Compound & Symmetry & Method & Result \\
\hline
C$_{12}$H$_{22}$N$_{4}$O$_{10}$ & P-1, no. 2 & r²SCAN+rVV10 & electron DOS mass m$_{de}$ 10 m₀; N$_{c}$ at 300 K 8.1e+20 per cm³; energy separation between the two lowest conduction bands 0.17 eV; m$_{h}$* 4.7 m₀; hole DOS effective mass 9.1 m₀; valence-band effective DOS at 300 K 6.9e+20 per cm³ \\
Li1 Mo3 O16 P3 & P-1, no. 2 & r²SCAN+U & electron DOS mass m$_{de}$ 7.6 m₀; N$_{c}$ at 300 K 5.2e+20 per cm³; ΔE to next CB (same spin) 0.00 eV; E$_{CBM}$(opposite spin) − E$_{CBM}$ 0.01 eV; m$_{h}$* 5.9 m₀; hole DOS effective mass 5.2 m₀ \\
C$_{4}$H$_{12}$Cl$_{2}$PdS$_{2}$ & P2$_{1}$/c, no. 14 & r²SCAN+rVV10 & electron DOS mass m$_{de}$ 3.2 m₀; N$_{c}$ at 300 K 1.4e+20 per cm³; energy separation between the two lowest conduction bands 0.02 eV; m$_{h}$* 32 m₀; hole DOS effective mass 26 m₀; valence-band effective DOS at 300 K 3.3e+21 per cm³ \\
Au1 I4 Rb5 & I4/mmm, no. 139 & r²SCAN+rVV10 & electron DOS mass m$_{de}$ 1.7 m₀; N$_{c}$ at 300 K 5.3e+19 per cm³; energy separation between the two lowest conduction bands 0.99 eV; m$_{h}$* 3.3 m₀; hole DOS effective mass 6.3 m₀; valence-band effective DOS at 300 K 4e+20 per cm³ \\
Ag1 Cl2 Fr1 & Cmcm, no. 63 & r²SCAN+rVV10 & electron DOS mass m$_{de}$ 0.34 m₀; N$_{c}$ at 300 K 5.1e+18 per cm³; energy separation between the two lowest conduction bands 1.19 eV; m$_{h}$* 1.5 m₀; hole DOS effective mass 5.8 m₀; valence-band effective DOS at 300 K 3.5e+20 per cm³ \\
O8 S2 Si1 & C2/m, no. 12 & r²SCAN+rVV10 & electron DOS mass m$_{de}$ 0.70 m₀; N$_{c}$ at 300 K 1.5e+19 per cm³; energy separation between the two lowest conduction bands 2.42 eV; m$_{h}$* 3.7 m₀; hole DOS effective mass 4.4 m₀; valence-band effective DOS at 300 K 2.3e+20 per cm³ \\
SrCaCr(PO4)2 & P-1 & r²SCAN+U & electron DOS mass m$_{de}$ 16 m₀; N$_{c}$ at 300 K 1.6e+21 per cm³; ΔE to next CB (same spin) 0.56 eV; m$_{h}$* 36 m₀; hole DOS effective mass 17 m₀; valence-band effective DOS at 300 K 1.8e+21 per cm³ \\
Ce3 Np1 O8 & R-3m, no. 166 & r²SCAN & electron DOS mass m$_{de}$ 18 m₀; N$_{c}$ at 300 K 2e+21 per cm³; ΔE to next CB (same spin) 0.00 eV; E$_{CBM}$(opposite spin) − E$_{CBM}$ 0.02 eV; m$_{h}$* 8.8 m₀; hole DOS effective mass 9.3 m₀ \\
C$_{26}$H$_{29}$NO$_{6}$ & P1, no. 1 & r²SCAN+rVV10 & electron DOS mass m$_{de}$ 11 m₀; N$_{c}$ at 300 K 9.2e+20 per cm³; energy separation between the two lowest conduction bands 0.10 eV; hole DOS effective mass 19 m₀; valence-band effective DOS at 300 K 2.1e+21 per cm³; energy separation between the two highest valence bands 0.38 eV \\
K2BaHgSb2 & Pmc21 & r²SCAN+rVV10 & electron DOS mass m$_{de}$ 0.089 m₀; N$_{c}$ at 300 K 6.6e+17 per cm³; energy separation between the two lowest conduction bands 0.65 eV; m$_{h}$* 0.56 m₀; hole DOS effective mass 1.2 m₀; valence-band effective DOS at 300 K 3.1e+19 per cm³ \\
As2 Ba1 O8 Zr1 & C2/m, no. 12 & r²SCAN & electron DOS mass m$_{de}$ 2.5 m₀; N$_{c}$ at 300 K 1e+20 per cm³; energy separation between the two lowest conduction bands 0.77 eV; m$_{h}$* 4.0 m₀; hole DOS effective mass 6.5 m₀; valence-band effective DOS at 300 K 4.1e+20 per cm³ \\
TlEuPS4 & Pnma & r²SCAN+rVV10 & electron DOS mass m$_{de}$ 0.73 m₀; N$_{c}$ at 300 K 1.6e+19 per cm³; ΔE to next CB (same spin) 0.41 eV; ΔE to next VB (same spin) 0.00 eV \\